Simulation summary

Fe2Pt2Pd5 [C2/m] / DFT (PBEsol) / incompressibility 214 GPa
orthorhombic AlCoTi(001) [Cmcm], film 6.0 angstroms in thickness / hybrid DFT (HSE06) (remark: doubtful: it includes the strain energy of another functional's geometry) / surface energy 2.3 J/m^2
Zr2TiN [Immm], neutral C interstitial, 36-atom cell, from the pure elements / PET-OMat-S (machine-learned potential) / E_form -1.9 eV
tetragonal KNaO4RbRe [I-4] / DFT (PBEsol) / calculated density 4.655 g cm⁻³ / avg. NN distance r_NN 2.124 angstrom / lattice parameter along the a axis 6.105 angstrom / c 7.615 angstrom / avg. distance from K to its 4 NNs 2.676 angstrom / avg. distance from Na to its 4 NNs 2.338 angstrom
tetragonal NbRh5Si [P4/mmm], neutral vacant silicon site, 28-atom simulation cell / DFT (r2SCAN) / average outward movement of the atoms coordinating the defect site -0.054 angstrom / maximum displacement of a host atom from its unrelaxed position 0.056 angstrom
Mo6CoRh [Pm-3] / DFT (PBEsol) / net spin moment 0.2 μB/atom
Pt2In3 [P-3m1], Hf substituting for In (11-fold site), 11.1% Hf / MS0 / D(E) averaged from about 0.4 eV below to about 0.4 eV above E_F 0.257 states/eV per atom
orthorhombic Ba2SeTe(100) [Pmmn], film 11.9 angstroms in thickness / DFT (PBEsol) / ionization energy 3.9 eV
hexagonal Mn3Ta2V [P63/mmc] / DFT (PBEsol) / formation energy per atom -0.2 eV atom⁻¹
monoclinic Pb3Se2Sn2Te3(100) [C2/m], film 19.1 angstroms in thickness / SCAN (remark: doubtful: it includes the strain energy of another functional's geometry) / surface energy 0.4 J/m^2
orthorhombic FeNb8(010) [Fmmm], film 19.4 angstroms in thickness / DFT (PBEsol) / D(E) averaged from about 0.2 eV below to about 0.2 eV above E_F 0.973 states/eV per atom
orthorhombic PdTa4 [Fmmm] / DFT (PBEsol) / D(E) averaged from about 0.2 eV below to about 0.2 eV above E_F 1.034 states/eV per atom / modulus of rigidity (Hill average) 54.52 GPa / Hill-averaged Young's modulus 150.6 GPa / Poisson's ratio from the Hill-averaged bulk and shear moduli 0.381 / longitudinal sound speed in the polycrystalline material 4.176 km s⁻¹ / transverse acoustic velocity v_T in polycrystalline form 1.832 km s⁻¹